compound	symmetry	method	result
C15H11ClO2	P-1, No. 2	r2SCAN+rVV10	nearest neighbours (C–H) 1.08 Å; nearest neighbours (C–O) 1.23 Å; nearest neighbours (C–C) 1.38 Å; nearest neighbours (C–Cl) 1.74 Å
PrTbO2Br2	P4mm	r2SCAN+rVV10	nearest neighbours (Tb–O) 2.25 Å; nearest neighbours (Pr–O) 2.35 Å; nearest neighbours (Pr–Br) 3.20 Å; nearest neighbours (Tb–Br) 3.23 Å
NiGeAsO6	P-31c	r2SCAN+U	nearest neighbours (As–O) 1.83 Å; nearest neighbours (Ge–O) 1.88 Å; nearest neighbours (Ni–O) 2.06 Å
Ca3Cu6P5	Pmmn, No. 59	r2SCAN meta-GGA	nearest neighbours (Cu–P) 2.34 Å; nearest neighbours (Ca–P) 2.94 Å
PbFePuO5	C2/c	r2SCAN+U	nearest neighbours (Fe–O) 1.87 Å; nearest neighbours (Pu–O) 2.11 Å; nearest neighbours (Pb–O) 2.41 Å
LaAs5	P2_1/m, No. 11	r2SCAN meta-GGA	nearest neighbours (As–As) 2.42 Å; nearest neighbours (La–As) 3.08 Å
C5H12ClN	P2_1/c, No. 14	r2SCAN+rVV10	nearest neighbours (C–H) 1.08 Å; nearest neighbours (C–N) 1.28 Å; nearest neighbours (H–Cl) 2.46 Å
PtGa2Al	Cmcm, No. 63	r2SCAN meta-GGA	nearest neighbours (Ga–Ga) 2.49 Å; nearest neighbours (Pt–Al) 2.53 Å
AgSnSe2	P4/mmm	r2SCAN meta-GGA	nearest neighbours (Ag–Se) 2.82 Å; nearest neighbours (Sn–Se) 2.82 Å
CoNi2Pt9	P4/mmm, No. 123	r2SCAN meta-GGA	nearest neighbours (Ni–Pt) 2.70 Å; nearest neighbours (Pt–Pt) 2.72 Å; nearest neighbours (Co–Pt) 2.73 Å
LiCuMnCl6	P4_2nm, No. 102	r2SCAN+U	nearest neighbours (Cu–Cl) 2.27 Å; nearest neighbours (Mn–Cl) 2.27 Å; nearest neighbours (Li–Cl) 2.40 Å
ZrPd2Pt8	C2/m, No. 12	r2SCAN meta-GGA	nearest neighbours (Pd–Pt) 2.76 Å; nearest neighbours (Pt–Pt) 2.76 Å; nearest neighbours (Zr–Pt) 2.76 Å
La(SeH)2Cl	P2_1/m, No. 11	r2SCAN meta-GGA	nearest neighbours (H–Se) 1.46 Å; nearest neighbours (La–Cl) 2.98 Å
LaMgAg2	Fm-3m, No. 225	r2SCAN meta-GGA	nearest neighbours (La–Ag) 3.13 Å; nearest neighbours (Mg–Ag) 3.13 Å
MnOsSb2O6	P21/c	r2SCAN+U	nearest neighbours (Os–O) 1.98 Å; nearest neighbours (Sb–O) 2.02 Å; nearest neighbours (Mn–O) 2.16 Å
ZrNi4Al8	I4/mmm	r2SCAN meta-GGA	nearest neighbours (Ni–Al) 2.47 Å; nearest neighbours (Zr–Al) 2.87 Å